[r2SCAN+rVV10] BiInSe2 (#12), neutral vacant Bi site (VBi), under bismuth-rich conditions: formation energy = 1.1 eV